Q: What does HISS give for a Ga vacancy near the interface of Al2O3 on GaN(0001) (4.2 Å into the GaN from interface 2, the N face, (000-1), of GaN against Al2O3, at a site bonded to 4 N, Fermi level at the VBM of GaN, against α-Ga) (remark: one site in one model; the defect moves or rebonds away from this site; includes a wider rearrangement of the stack; not converged with the cell's size; a hybrid's energy for a metal is a doubtful reference; not checked against measurements)?
A: The defect formation energy E_f for q = +3 is 4.12 eV and the defect formation energy E_f for q = +2 is 5.69 eV.

Q: What does r2SCAN+rVV10//rev-vdW-DF2 give for CH3C(CH)N adsorbed on Cu(111) (remark: the same calculation in rev-vdW-DF2 missed its lab check)?
A: The formation energy relative to CH₄(g), NH₃(g) and H₂(g) is 4.58 eV.

Q: What does hybrid DFT (HSE06) give for interstitial F in amorphous In-Ga-Zn oxide (In:Ga:Zn = 2:2:1) (mean over 5 sites with 2 In + 1 Zn around the defect's anion, Fermi level at the conduction band minimum, against ½F2) (remark: a learned potential made the glass; not checked against measurements)?
A: The E^f (q = -1) is -3.33 eV.

Q: What does hybrid DFT (HSE06) give for interstitial O near the interface of amorphous HfO2 on amorphous InGaZn4O7 (0.5 Å into the amorphous InGaZn4O7 from interface 1, bonded to 1 Ga + 1 Hf + 1 O at charge 0, bonded to 1 Ga + 1 Hf + 2 Zn at charge -2, Fermi level at the VBM of amorphous InGaZn4O7, against O2 molecules) (remark: one site in one model; not checked against measurements)?
A: The defect formation energy E_f for q = 0 is 0.48 eV, the defect formation energy E_f for q = -1 is 2.68 eV and the defect formation energy E_f for q = -2 is 4.39 eV.

Task: estimate the RPBE//rev-vdW-DF2 result for O atom adsorbed on Mo(110) at a C precoverage of 7.1 nm⁻² (1.12 nm² surface supercell) (remark: the same calculation in rev-vdW-DF2 missed its lab check on clean surfaces; the surface itself rearranges; the layer rearranges into a lower form than its reference; the layer has a lower arrangement that the search missed; the search may have missed a lower arrangement of the layer; may include a further rebuilding of the surface).
Answer: ΔE_f [H₂O(g)/H₂(g) reference] -1.50 eV and adsorption energy penalty vs. the clean surface (positive = weaker binding) -0.10 eV

Q: What does rev-vdW-DF2 give for SiH₃ on Si-terminated C54 TiSi₂(111) with 15.4 preadsorbed Si atoms per nm² (1.36 nm² surface supercell) (remark: this method missed its lab check on clean surfaces; the surface itself rearranges; the layer rearranges into a lower form than its reference; the layer is metastable)?
A: The ΔE_f [SiH₄(g)/H₂(g) reference] is -1.03 eV and the adsorption energy penalty vs. the clean surface (positive = weaker binding) is -0.63 eV.

Task: estimate the optB88-vdW//rev-vdW-DF2 result for Nb(CH₃O) on the Si-terminated (10-12) surface of NbSi₂ (remark: the same calculation in rev-vdW-DF2 missed its lab check).
Answer: formation energy referenced to solid Nb and gas-phase CH₄, H₂O and H₂ -0.56 eV

Q: What does RPBE//rev-vdW-DF2 give for CH₂C(O)CHCC(C)CC* on Ru(10-11) (remark: the same calculation in rev-vdW-DF2 missed its lab check)?
A: The formation energy relative to CH₄(g), H₂O(g) and H₂(g) is 11.87 eV.

Task: estimate the RPBE//rev-vdW-DF2 result for C(ads) on Rh(111) with an existing CO coverage of 6.0 nm⁻² (1.01 nm² surface supercell) (remark: the same calculation in rev-vdW-DF2 missed its lab check on clean surfaces).
Answer: ΔE_f [CH₄(g)/H₂(g) reference] 2.05 eV and adsorption energy penalty vs. the clean surface (positive = weaker binding) 0.29 eV

Q: What does optB88-vdW//rev-vdW-DF2 give for CH₂CH(ads) on TiN(100) with N/Ti termination (remark: the same calculation in rev-vdW-DF2 missed its lab check)?
A: The ΔE_f [CH₄(g)/H₂(g) reference] is 2.54 eV.

Q: What does hybrid DFT (HSE06) give for nitrogen vacancy near the interface of silicon (001) with Si₃N₄ (0.2 Å into the amorphous Si₃N₄ from interface 2, site bonded to 3 Si, E_F at the VBM of Si, vs. N₂ molecules) (remark: one site in one model; a nearby site is lower; a lower state of another sort isn't counted; not checked against measurements)?
A: The defect formation energy E_f for q = +1 is 2.09 eV.

Q: What does HSE06 (relaxed in HSE06) give for interstitial fluorine in amorphous gallium zinc oxide (Ga:Zn = 5:1) (site of a twofold-coordinated fluoride anion at charge -1, F–Ga distances of 1.93 and 1.93 Å, Fermi energy at the conduction band edge, with respect to ½F₂) (remark: a learned potential made the glass; not checked against measurements; one site in one model)?
A: The E^f (q = -1) is -3.43 eV.